First-principles data

HSE06-D3(BJ)//r²SCAN+rVV10 gives the etch step (*O)SiF3 + Cl2(g) → *OCl + SiClF3(g) (Cl2 breaking the last Si-O back bond; once the site has reacted with 1 HF) on α-quartz SiO$_{2}$(0001) surface with a coverage of 9.7 F per nm² (1.44 nm² surface cell) (remark: not checked against measurements) an adsorption energy before reaction (negative if bound) of -0.22 eV, a ΔE$_{r}$ from isolated reactants to desorbed products of 1.50 eV, an energy change from the separated reactants to the products as adsorbed, desorption not included of 1.30 eV and an energy change on desorption of the gaseous product of 0.19 eV. rev-vdW-DF2//r²SCAN+rVV10 gives the reaction B(CH3)3(g) → B(CH3)2* + CH3* (dissociative adsorption) at two bonded surface atoms (bare Ge and bare Ge) on otherwise H-covered Ge(110) (1.36 nm² cell) (remark: not checked against measurements) an adsorption energy before reaction (negative if bound) of -0.33 eV and a ΔE$_{rxn}$ from the separated reactants to the product of -0.77 eV. HSE06-D3(BJ)//r²SCAN+rVV10 with a ωB97M-V cluster correction predicts that the etch step ClF3(g) → ClF (near the surface, with no covalent bond to it) + F (held as an anion, near the surface but with no covalent bond to it) + F (on the site's own Si), with the surface's Si-Si parted (the first reaction of ClF3 near the Si-Si dimer bond of (*Si)2(*SiCl)SiCl) on (100) silicon with a 2×1 dimer reconstruction and every dimer atom singly Cl-terminated (1.18 nm² surface cell) (remark: not checked against measurements) has a reactant adsorption energy (negative if bound) of -0.05 eV.